{"compound": "Pt(111) (clean surface)", "system": "C atom (in CO; bonded to O, and to Pt of the surface) of reacted Mo(CO)6 (split into C5MoO5 (on Pt) and CO (on Pt)), θ = 0.94 nm⁻²", "method": "r2SCAN ΔSCF on r2SCAN+rVV10 geometries", "remark": "not checked against measurements; other products may be lower", "C 1s core-level shift (work function of the adsorbate-free surface added) with respect to C bound to O and Mo in gaseous molybdenum hexacarbonyl [eV]": -0.97, "initial-state part of the C 1s shift (relative to C bonded to O and Mo in gaseous hexacarbonylmolybdenum, after adding the adsorbate-free surface's work function) [eV]": 1.36, "final-state (screening) part of the C 1s shift (relative to C bonded to O and Mo in gaseous hexacarbonylmolybdenum, after adding the adsorbate-free surface's work function) [eV]": -2.33}
{"compound": "(001)-oriented polar orthorhombic ZrO2 (space group Pca2_1) between short-circuited (110)-oriented tungsten electrodes", "system": "8 cation planes thick, bcc W strained to fit the film, abrupt single-domain model, polarization counted from cubic fluorite, with 1/2 F added for each outermost cation at its top interface, polarized away from the top interface", "method": "LDA on r2SCAN+rVV10 geometries", "remark": "the same calculation in HSE06 missed its lab check", "E_C − E_F at the interface that the polarisation points away from [eV]": 1.02, "n-type Schottky barrier with polarisation pointing towards the interface [eV]": 1.55, "hole Schottky barrier height with polarization pointing away from the interface [eV]": 2.79, "hole barrier Φ_h at the interface with positive bound polarization charge [eV]": 2.26}
{"compound": "reaction Si2Cl6* → 2 SiCl3* on Si-terminated Mo3Si(110) precovered with 3.0 PF3 per nm²", "system": "supercell area of 1.35 nm²", "method": "harmonic transition-state theory on r2SCAN+rVV10//rev-vdW-DF2", "remark": "the same calculation in rev-vdW-DF2 missed its lab check on clean surfaces' barriers; the layer rearranges into a higher form than its reference, and a lower one may exist; any barrier to entering the layer is left out; only an estimate, as no saddle converged; may be too fast, as any rise to the separated fragments isn't counted", "log10 γ (reaction probability per gas-phase collision with the surface, no blocking by the layer, 300 °C)": -7.8}
{"compound": "Hf solute atom at the [1-10]-axis Σ11 symmetric tilt CSL boundary on the (113) plane of fcc Cu", "system": "solute coverage of one atom per 0.85 nm²", "method": "PBEsol", "remark": "only its sign in r2SCAN was checked against measurements", "Rice-Wang strengthening energy per solute atom (positive = strengthening, negative = embrittling), solute in its most stable site on either fracture surface [eV]": 0.09}
{"compound": "amorphous indium gallium zinc oxide with an atomic ratio of In:Ga:Zn = 1:4:1", "system": "O atom (bonded to 1 In, 1 Ga and 1 Zn; 3.42 Å from the defect) at an O vacancy (charge +2; the missing O was bonded to 1 In and 2 Ga; nearest metals Ga at 2.1 Å, In at 2.1 Å, Ga at 2.6 Å, Ga at 3.0 Å and In at 3.5 Å)", "method": "HSE06 on r2SCAN geometries", "remark": "such values missed their lab check; a learned potential made the glass", "nuclear quadrupole coupling constant C_Q of ¹⁷O [MHz]": 4.95}
{"compound": "3C-SiC", "space_group": "F-43m", "system": "Ni on Si's site, 3C polytype, charge 0, spin 1, about Cs symmetry, nucleus: C with 4 Si at 1.88 to 1.89 Å, 4.76 Å from the atom with the most spin, mean of 4 alike", "method": "HSE06", "smallest-magnitude principal value of the ¹³C hyperfine tensor [MHz]": 4.16, "middle principal component of the carbon-13 HFC tensor (ordered by magnitude) [MHz]": 4.18, "¹³C hyperfine tensor eigenvalue with the largest absolute value [MHz]": 7.84, "core spin-polarisation contribution to the ¹³C Fermi contact term [MHz]": -1.12}
{"compound": "OsAl", "space_group": "Pm-3m", "system": "unsupported nanowire of diameter 0.96 nm with its axis along [111], made, 28 atoms/cell, cell formula Al14Os14", "method": "RPBE on rescaled r2SCAN geometries", "remark": "this method missed its lab check on elements' work functions", "work function [eV]": 4.72}
{"compound": "amorphous Al2O3/amorphous InGa3Zn2O8 heterostructure", "system": "O vacancy (charge +2; 1.9 Å into the amorphous Al2O3 from the interface; nearest its centre are O at 2.0 Å, Al at 2.2 Å and Al at 2.3 Å) in a stack", "method": "PBEsol on HSE06 geometries", "remark": "atoms' shifts narrowly missed their lab check; one small model of the interface", "initial-state shift in the 1s binding energy of one oxygen atom caused by the defect centered 2.0 Å away [eV]": 0.92, "initial-state shift in the 2p binding energy of one aluminum atom caused by the defect centered 2.2 Å away [eV]": 1.11, "initial-state shift in the 2p binding energy of one aluminum atom caused by the defect centered 2.3 Å away [eV]": 0.76, "initial-state shift in the 1s binding energy of one oxygen atom caused by the defect centered 2.5 Å away [eV]": 0.97, "initial-state shift in the 1s binding energy of one oxygen atom caused by the defect centered 2.7 Å away [eV]": 1.12, "defect-induced initial-state O 1s binding-energy shift for one atom 2.8 Å from the defect center (lower-valued of 2 site types at that distance) [eV]": 0.76}
{"compound": "amorphous SiBCN with 8 at.% H (Si28B24N54C8H10 model)", "system": "reaction B-N + CH3OH → B-OCH3 + H-N of one molecule with one B-N bond, at one representative 1.44 Å bond, attacked B coordinated to 2 N and 1 C, leaving N coordinated to 2 B and 1 Si at 117° and 121° to that bond", "method": "PBE0-D3(BJ) on r2SCAN+rVV10 geometries", "remark": "barely checked against measurements; the glass is a bond-switching model; this glass's gap and easiest reactions may be those of defects; probably about 0.2 eV too low, to judge by coupled cluster on molecules; the attacked bond doesn't fully break; counted from a lower form of the glass", "TS energy (relative to the isolated molecule and bare glass) [eV]": 1.15}
{"compound": "polar Pca2₁ phase of Hf0.5Zr0.5O2 doped with N on 3.12% of anion sites and compensated by vacancies on 1.56% of O sites", "system": "one Hf16Zr16O61N2 quasi-random supercell as a single-domain (111) film, equibiaxial strain of 0%, Voigt axes set with 1 on the long axis and 3 on the polarization vector counted from the fluorite structure", "method": "r2SCAN", "remark": "not checked against measurements", "elastic tensor component C44 [GPa]": 86, "elastic tensor component C55 [GPa]": 83, "elastic tensor component C66 [GPa]": 118}
{"compound": "amorphous indium gallium zinc oxide with an atomic ratio of In:Ga:Zn = 1:3:6", "system": "O atom (bonded to 2 Ga and 1 Zn; 2.60 Å from the defect) at interstitial H (charge -1; as H on metal; nearest metals Zn at 1.6 Å, Zn at 1.8 Å, Zn at 2.6 Å, Ga at 2.9 Å and Ga at 3.4 Å)", "method": "HSE06 on r2SCAN geometries", "remark": "such values missed their lab check; a learned potential made the glass; usually not the lowest form at this charge; includes a lasting rearrangement of the glass", "nuclear quadrupole coupling constant C_Q of ¹⁷O [MHz]": 4.46}
{"compound": "TiN", "space_group": "Fm-3m", "system": "ordered alloy with Zr on 1 of 8 Ti sites, neutral Ti7ZrN8 cell of symmetry Fm-3m, in tension along [100], other stresses relaxed", "method": "r2SCAN", "transverse strain perpendicular to the loading direction and to [010] at 15% tensile strain [%]": -2.1, "transverse strain perpendicular to the loading direction and to [010] at 17.5% tensile strain [%]": -2.5, "transverse strain perpendicular to the loading direction and to [010] at 20% tensile strain [%]": -2.7}
{"compound": "ZrB2", "space_group": "P6/mmm", "system": "Mn_Zr defect", "method": "r2SCAN", "remark": "not checked against measurements; may not be converged with the cell's size", "defect formation energy of dissolved Mn, chemical potentials fixed by bulk Mn and bulk Zr [eV]": 3.05}
{"compound": "Al substituting for Si at the coincidence interface of tetragonal WSi2(110) with Si-terminated 3C-SiC(111)", "system": "one solute atom per 0.71 nm², matched at 4:9 surface cells, rotated by 0.2°, SiC strained by -1.7% and -2.5%", "method": "PBEsol", "remark": "the same calculation in r2SCAN missed its lab check; an idealized interface, with no sites tried inside the SiC; includes a transfer of charge that parted faces wouldn't have", "Rice-Wang change in work of separation per solute atom, solute on the SiC fracture surface (negative if embrittling) [eV]": -0.13}
{"compound": "reaction Ni(dmap)2* → Ni(CH3N(CH3)CHCH(CH3)O)(dmap)* + H* on Ni/Si-terminated NiSi(111)", "system": "dmap: 1-dimethylamino-2-propoxide", "method": "RPBE//rev-vdW-DF2", "remark": "this method puts whole depositions too far uphill", "ΔE_rxn (species adsorbed separately) [eV]": 0.56}
{"compound": "monoclinic HfO2", "system": "C_O-Ti_Hf, charge +1, spin 1/2, on the O site with 3 Hf at a mean 2.08 Å, about C1 symmetry, nucleus: Hf with 7 O at 2.02 to 2.34 Å, 3.12 Å from the atom with the most spin", "method": "DD-PBE0 on HSE06 geometries", "remark": "this charge is never the stable one", "Voronoi spin population of the atom [electrons]": 0.015}
{"compound": "hexagonal BN", "system": "B_N-B_N, at the measured lattice, charge +1, spin 1/2, about Cs symmetry, nucleus: B with 1 N at 1.33 Å and 2 B at 1.56 to 1.57 Å, 1.56 Å from the atom with the most spin", "method": "HSE06", "¹¹B nuclear quadrupole coupling eQV_zz/h [MHz]": -4.06, "quadrupole asymmetry parameter": 0.25, "Voronoi spin population of the atom [electrons]": 0.130, "spin-up minus spin-down s occupation in the atom's PAW sphere [electrons]": 0.001, "p-projected spin magnetization within the atom's PAW sphere [electrons]": 0.050}
{"compound": "reaction SiH3CH3* → SiH2CH3* + H* on Si-terminated CoSi2(111) precovered with 0.7 iPr-dad per nm²", "system": "1.49 nm² cell, iPr-dad: 1,4-diisopropyl-1,4-diazabutadiene", "method": "rev-vdW-DF2", "remark": "this method missed its lab check on clean surfaces' barriers; DFT didn't follow the whole path; an earlier saddle may be higher", "activation energy (E_a) relative to the adsorbed reactant state [eV]": 0.04, "E_a,rev (from separately adsorbed products) [eV]": 0.96}
{"compound": "adsorbed Ti(CH3)Cl3 + adsorbed H → adsorbed Ti(CH3)Cl2 + adsorbed HCl on Al-terminated Al3Ti(110)", "method": "RPBE//rev-vdW-DF2", "remark": "DFT didn't follow the whole path", "E_a relative to separately adsorbed reactants [eV]": 1.62}
{"compound": "interstitial O in amorphous In-Ga-Zn oxide (In:Ga:Zn = 5:1:3)", "system": "at a site where it rests at charge 0 as a peroxide ion, with O bonded to Zn at 1.97 Å, In at 2.35 Å, and O bonded to In at 2.11 Å, In at 2.16 Å, Fermi level at the conduction band minimum, against ½O2", "method": "HISS", "remark": "a learned potential made the glass; not checked against measurements, and a related check on crystals missed; one site in one model", "E_f (q = -2) [eV]": -1.03}
{"compound": "amorphous oxide of Ga and Zn in the atomic ratio 1:5", "system": "O atom (neighbours Ga at 1.77 Å (which has 3 O), Zn at 1.96 Å (4 O), Zn at 2.02 Å (4 O); 1.86 Å from the defect) at an O vacancy (charge +2; the missing O was bonded to 1 Ga and 2 Zn; nearest metals Zn at 2.0 Å, Ga at 2.0 Å, Zn at 2.5 Å, Zn at 3.2 Å and Ga at 3.2 Å)", "method": "r2SCAN with a full core hole", "remark": "such values missed their lab check; a learned potential made the glass", "ΔE_onset (O K-edge XAS, relative to the same atom without the defect) [eV]": -1.16, "O K-edge XAS centroid shift vs. the same atom in the defect-free structure [eV]": 0.24}
{"compound": "CH3CH(CH3)OH adsorbed on Ru(0001) precovered with 1.3 dmbd per nm²", "system": "1.59 nm² cell, dmbd: 2,3-dimethylbutadiene", "method": "rev-vdW-DF2", "net Bader charge of the adsorbate [e]": -0.01, "work function shift upon adsorption [eV]": -0.32, "highest-frequency harmonic mode of the adsorbate [1/cm]": 3505}
{"compound": "gaseous Ir(thd)(CO)2", "system": "name: dicarbonyl(2,2,6,6-tetramethyl-3,5-heptanedionato)iridium", "method": "G0W0@ωB97X-D3(BJ)//ωB97X-D3(BJ)", "remark": "not checked against measurements", "ionisation energy of occupied level 1, counted from the highest, degenerate levels grouped [eV]": 8.1, "ionisation energy of occupied level 2, counted from the highest, degenerate levels grouped [eV]": 8.5, "ionisation energy of occupied level 3, counted from the highest, degenerate levels grouped [eV]": 8.9, "ionisation energy of occupied level 4, counted from the highest, degenerate levels grouped [eV]": 9.6, "ionisation energy of occupied level 5, counted from the highest, degenerate levels grouped [eV]": 9.6, "ionisation energy of occupied level 6, counted from the highest, degenerate levels grouped [eV]": 10.1}
{"compound": "amorphous InGaZnO4", "system": "metal with a share of the trapped electrons at an O vacancy holding one H (charge -1; with two electrons trapped on metals)", "method": "HSE06 on r2SCAN geometries", "remark": "such values missed their lab check; a learned potential made the glass; some sites may ionize in a larger cell; some sites aren't minima in HSE06; some sites include a lasting rearrangement of the glass; most sites are probably less stable than at charge +1", "gallium-71 quadrupolar coupling magnitude C_Q averaged across 36 sites where the atom is gallium [MHz]": 22.0, "absolute ⁷¹Ga C_Q (lowest of 36 sites where that metal is Ga) [MHz]": 11.7, "maximum absolute ⁷¹Ga quadrupolar coupling constant C_Q among 36 sites where that atom is Ga [MHz]": 41.7, "standard deviation (1σ) of the magnitude of the ⁷¹Ga quadrupolar coupling constant C_Q over 36 sites where that atom is Ga [MHz]": 7.2}